First-principles data

the midpoint geometry between the AbA-BcB and AbA-CaC stacking orders of R-type bilayer WS₂ (sites lettered from the bottom, anions in capitals, doped by two symmetric gates, carriers at 300 K, atoms held fixed) was studied in DFT-LDA (remark: not checked against measurements), where its electronic free energy vs. AbA BcB stacking (p = 3×10¹³ cm⁻²) equals 19.26 meV per unit cell, its electronic free energy vs. AbA BcB stacking (p = 1×10¹³ cm⁻²) equals 18.23 meV per unit cell, its electronic free energy vs. AbA BcB stacking (p = 0.3×10¹³ cm⁻²) equals 17.78 meV per unit cell, its electronic free energy relative to AbA BcB stacking with no carriers equals 17.58 meV per unit cell, its electronic free energy Fel referenced to AbA BcB stacking at a sheet electron density of 0.3×10¹³ cm⁻² equals 17.59 meV per unit cell and its electronic free energy Fel referenced to AbA BcB stacking at a sheet electron density of 1×10¹³ cm⁻² equals 17.59 meV per unit cell.

a parallel bilayer of MoSe2 on WSe2 midway between AbA BcB and AbA CaC stacking (sites lettered from the bottom, anions in capitals, strained to a common lattice, doped by two symmetric gates, carriers at 300 K, atoms held fixed) was studied in r2SCAN+rVV10 (remark: not checked against measurements), where its electronic free energy vs. AbA BcB stacking (p = 3×10¹³ cm⁻²) equals 15.98 meV per unit cell, its electronic free energy vs. AbA BcB stacking (p = 1×10¹³ cm⁻²) equals 15.56 meV per unit cell, its electronic free energy vs. AbA BcB stacking (p = 0.3×10¹³ cm⁻²) equals 15.35 meV per unit cell, its electronic free energy relative to AbA BcB stacking with no carriers equals 15.25 meV per unit cell, its electronic free energy Fel referenced to AbA BcB stacking at a sheet electron density of 0.3×10¹³ cm⁻² equals 15.19 meV per unit cell and its electronic free energy Fel referenced to AbA BcB stacking at a sheet electron density of 1×10¹³ cm⁻² equals 15.06 meV per unit cell.